## NaTlTc2O8 in I-4
an optimally tuned hybrid (PBE-based, with a spin-orbit correction) results
theoretical Eg,dir − Eg,fund (OT hybrid functional): 0.26 eV

## Na2SiO3 (sodium metasilicate) in Cmc21
an optimally tuned hybrid (PBE-based) results
theoretical Eg,dir − Eg,fund (OT hybrid functional): 0.31 eV
tuned short-range exact-exchange mixing parameter: 38.0 %
spread Ω of the Wannier function used in the optimal tuning: 1.07 Å²

## RhTeI in C2/m
an optimally tuned hybrid (PBE-based, with a spin-orbit correction) results
theoretical Eg,dir − Eg,fund (OT hybrid functional): 0.31 eV

## SrHg(CO3)2 in P21/c
an optimally tuned hybrid (PBE-based, with a spin-orbit correction) results
theoretical Eg,dir − Eg,fund (OT hybrid functional): 0.15 eV

## Ca(ClO4)2·4H2O in P-1
an optimally tuned hybrid (PBE-based) results
theoretical Eg,dir − Eg,fund (OT hybrid functional): 0.01 eV
tuned short-range exact-exchange mixing parameter: 45.8 %
spread Ω of the Wannier function used in the optimal tuning: 2.64 Å²

## Cs2PbHgF6 in Fm-3m
an optimally tuned hybrid (PBE-based, with a spin-orbit correction) results
theoretical Eg,dir − Eg,fund (OT hybrid functional): 0.89 eV

## CaF2·6H2O in R-3
an optimally tuned hybrid (PBE-based) results
theoretical Eg,dir − Eg,fund (OT hybrid functional): 0.02 eV
tuned short-range exact-exchange mixing parameter: 41.8 %
spread Ω of the Wannier function used in the optimal tuning: 1.63 Å²

## Na2Ba2B10O17(OH)2 in C2
an optimally tuned hybrid (PBE-based, with a spin-orbit correction) results
theoretical Eg,dir − Eg,fund (OT hybrid functional): 0.00 eV

## ordered Cs0.5Rb1.5S in Pmc21
an optimally tuned hybrid (PBE-based, with a spin-orbit correction) results
theoretical Eg,dir − Eg,fund (OT hybrid functional): 0.00 eV

## chalcopyrite In0.5Al0.5As
an optimally tuned hybrid (PBE-based, with a spin-orbit correction) results
theoretical Eg,dir − Eg,fund (OT hybrid functional): 0.00 eV

## CuSbS2 (copper antimony disulfide) in Pnma
an optimally tuned hybrid (PBE-based, with a spin-orbit correction) results
theoretical Eg,dir − Eg,fund (OT hybrid functional): 0.06 eV

## Hg3Ga4Se9 in P1
an optimally tuned hybrid (PBE-based, with a spin-orbit correction) results
theoretical Eg,dir − Eg,fund (OT hybrid functional): 0.00 eV

## B1 thallium chloride
an optimally tuned hybrid (PBE-based, with a spin-orbit correction) results
theoretical Eg,dir − Eg,fund (OT hybrid functional): 0.00 eV

## Be3(SO4)2Cl2 in I-4
an optimally tuned hybrid (PBE-based) results
theoretical Eg,dir − Eg,fund (OT hybrid functional): 0.07 eV
tuned short-range exact-exchange mixing parameter: 49.8 %
spread Ω of the Wannier function used in the optimal tuning: 1.28 Å²

## LiBaF3 (lithium barium fluoride) in Pm-3m
an optimally tuned hybrid (PBE-based, with a spin-orbit correction) results
theoretical Eg,dir − Eg,fund (OT hybrid functional): 0.00 eV

## Cs2Se (cesium selenide) in Cmce
an optimally tuned hybrid (PBE-based, with a spin-orbit correction) results
theoretical Eg,dir − Eg,fund (OT hybrid functional): 0.07 eV

## Rb2CuSb in Cmcm
an optimally tuned hybrid (PBE-based, with a spin-orbit correction) results
theoretical Eg,dir − Eg,fund (OT hybrid functional): 0.05 eV

## LuBi2O4Br in P4/mmm
an optimally tuned hybrid (PBE-based, with a spin-orbit correction) results
theoretical Eg,dir − Eg,fund (OT hybrid functional): 0.50 eV

## ThOS in P4/nmm
an optimally tuned hybrid (PBE-based, with a spin-orbit correction) results
theoretical Eg,dir − Eg,fund (OT hybrid functional): 0.00 eV

## CsPaS3 in Pm-3m
an optimally tuned hybrid (PBE-based, with a spin-orbit correction) results
theoretical Eg,dir − Eg,fund (OT hybrid functional): 0.00 eV

## LuOCl (lutetium oxychloride) in P4/nmm
an optimally tuned hybrid (PBE-based, with a spin-orbit correction) results
theoretical Eg,dir − Eg,fund (OT hybrid functional): 0.00 eV

## RbLiCd3S4 in R3m
an optimally tuned hybrid (PBE-based, with a spin-orbit correction) results
theoretical Eg,dir − Eg,fund (OT hybrid functional): 0.00 eV

## Sb2(HPO3)3 in P-1
an optimally tuned hybrid (PBE-based, with a spin-orbit correction) results
theoretical Eg,dir − Eg,fund (OT hybrid functional): 0.16 eV

## Th2O3Se in P4/nmm
an optimally tuned hybrid (PBE-based, with a spin-orbit correction) results
theoretical Eg,dir − Eg,fund (OT hybrid functional): 0.01 eV

## LiNdO2 in Pmmn, permittivity: PBEsol
an optimally tuned hybrid (PBE-based, from PBEsol's permittivity) results
remark: 4f levels left out
theoretical Eg,dir − Eg,fund (OT hybrid functional): 0.24 eV
tuned short-range exact-exchange mixing parameter: 29.0 %
spread Ω of the Wannier function used in the optimal tuning: 1.06 Å²

## KCuHfS3 in Cmcm
an optimally tuned hybrid (PBE-based, with a spin-orbit correction) results
theoretical Eg,dir − Eg,fund (OT hybrid functional): 0.05 eV

## KYSe2 in R-3m
an optimally tuned hybrid (PBE-based, with a spin-orbit correction) results
theoretical Eg,dir − Eg,fund (OT hybrid functional): 0.99 eV

## Ruddlesden–Popper Cs2SnI2Cl2
an optimally tuned hybrid (PBE-based, with a spin-orbit correction) results
theoretical Eg,dir − Eg,fund (OT hybrid functional): 0.00 eV

## Tl2InBr3 in Cmcm
an optimally tuned hybrid (PBE-based, with a spin-orbit correction) results
theoretical Eg,dir − Eg,fund (OT hybrid functional): 0.00 eV

## NaCaSb in F-43m
an optimally tuned hybrid (PBE-based, with a spin-orbit correction) results
theoretical Eg,dir − Eg,fund (OT hybrid functional): 0.29 eV

## gamma-magnesium orthogermanate
an optimally tuned hybrid (PBE-based, with a spin-orbit correction) results
theoretical Eg,dir − Eg,fund (OT hybrid functional): 0.00 eV

## CsPbBr3 (cesium lead bromide) in Pmmn
an optimally tuned hybrid (PBE-based, with a spin-orbit correction) results
theoretical Eg,dir − Eg,fund (OT hybrid functional): 0.15 eV